Task: estimate the r2SCAN result for Pd2Cu3In3 [P-62m].
Answer: heat of formation -0.19 eV per atom

Task: estimate the r2SCAN result for Cs2HgF6 [Fm-3m].
Answer: heat of formation -1.94 eV per atom

Task: estimate the PBEsol result for Cd2Zn3STe4 [R3m].
Answer: heat of formation -0.39 eV per atom

Task: estimate the PET-OMat-S (machine-learned potential) result for InSn2Sb3 [Cmcm].
Answer: heat of formation 0.01 eV per atom

Q: What does rVV10 give for CuSeF [C2/m]?
A: The heat of formation is -0.73 eV per atom.

Task: estimate the r2SCAN result for CsTlVF2Br4 [I-4m2].
Answer: heat of formation -1.93 eV per atom

Task: estimate the LDA result for Ni3Se4 [R-3m] (remark: doubtful: it includes the strain energy of another functional's geometry).
Answer: heat of formation -0.15 eV per atom

Task: estimate the PBEsol result for ScO2 [P4_2/mnm].
Answer: heat of formation -2.54 eV per atom

Q: What does PET-MAD-S 1.6 (machine-learned potential) give for ZnPo [P63mc]?
A: The heat of formation is -0.33 eV per atom.

Experimentally, SiO2 (phase not stated) has a formation enthalpy of -910.7 kJ/mol (298 K).
Task: estimate the HSE06 result for fluorite-type SiO2 [Fm-3m].
Answer: heat of formation -1.59 eV per atom

Q: What does PET-OMat-S (machine-learned potential) give for Ni6CoSi7 [P4/mmm]?
A: The heat of formation is -0.30 eV per atom.

Task: estimate the SCAN+rVV10 result for WMoSe4 [Cmm2].
Answer: heat of formation -0.60 eV per atom

Task: estimate the PET-OMat-S (machine-learned potential) result for Rh4Ni3 [Cm].
Answer: heat of formation 0.04 eV per atom

When MoS2 (P63/mmc) is measured, the formation enthalpy is -276.1 kJ/mol, or -0.9539 eV/atom (single crystal, 298 K).
Task: estimate the r2SCAN+SOC result for MoS2 [R-3m] (remark: doubtful: it includes the strain energy of another functional's geometry).
Answer: heat of formation -0.70 eV per atom

Q: What does SCAN give for NbTaV2C4 [C2/m] (remark: doubtful: it includes the strain energy of another functional's geometry)?
A: The heat of formation is -0.56 eV per atom.

Task: estimate the AM05 result for enargite-type Cu3PSe4.
Answer: heat of formation -0.03 eV per atom